First-principles data

Au₃Pd₂Cu₂Al₂ (space group P3m1, No. 156) (+1.5% uniaxial strain along [0001]) was studied in EAM (force field), where its energy relative to the unstrained cell equals 1.296 meV/atom and its uniaxial stress, positive in tension equals 1.750 GPa.
Within WC, ZnY6SiN8 (space group Pm) is found to have a theoretical band gap of 1.2 eV.
Within GW (G0W0 from PBE), CaTiO3 (space group Amm2) is found to have a theoretical band gap of 4.1 eV. In the lab, CaTiO3 (Pnma) shows a band gap of 3.5 eV (approximate value).
A sheet of SbI3 (-1.6% biaxial strain in its plane) was studied in PBEsol, where its ionization potential equals 6.0 eV.
Sr₂TiRuO₆ (space group I4/m, No. 87) (on the lattice of Sr2HfRuO6) was studied in PBEsol, where its density of states within about 0.2 eV of the Fermi level equals 0.289 states/eV per atom, its spin polarisation near the Fermi level equals -68.41 % and its largest spin moment on one atom equals 1.291 μB.
CdPbSSe (space group R3m, No. 160) was studied in PET-OMat-S+D3(BJ) (machine-learned potential) (remark: without LO-TO splitting), where its top optical phonon equals 236 cm⁻¹.
Within rVV10, Ga₂NP (space group P6̄m2, No. 187) (remark: without LO-TO splitting) is found to have a top optical phonon of 566 cm⁻¹.
MgCd₂ZnTe₄ (space group Pm, No. 6) (at 3 GPa) was studied in PET-OMAD-S (machine-learned potential), where its volume equals 30 Å³ per atom.
Within rSCAN, Pb₃Hf₂SnO₉ (space group Pm, No. 6) (remark: doubtful) is found to have a mean electron mass of 0.36 electron masses.
Co₅PdNi (space group Cm, No. 8) (+2% biaxial strain in the (001) plane) was studied in PBE, where its volume equals 12 Å³ per atom.
RuGa₂ (space group Fddd, No. 70) was studied in PBEsol, where its volume equals 14 Å³ per atom.
cubic perovskite KCdF₃ was studied in PBEsol, where its density equals 4.085 g/cm³, its mean distance to the nearest neighbour equals 2.378 Å, its lattice constant a equals 4.392 Å and its mean distance from the Cd site to its 6 nearest neighbours equals 2.196 Å.
TaReS₄ (space group P6̄m2, No. 187) was studied in LDA (remark: doubtful: it includes the strain energy of another functional's geometry), where its energy of formation equals -0.9 eV per atom.
Ru₂MnPt₃Ni₂ (space group Cmmm, No. 65) was studied in PET-OMat-S (machine-learned potential), where its energy of formation equals 0.0 eV per atom.
Ti₃NbB₄ (space group Pm, No. 6) (-3.6% biaxial strain in the (010) plane) was studied in PBE, where its longest distance from Nb to its first shell of neighbours equals 2.453 Å and its strain normal to the (010) plane equals 1.503 %.
Within PBE+U, HfV₂SnO₈ (space group I4̄2m, No. 121) is found to have a largest spin moment on one atom of 1.080 μB.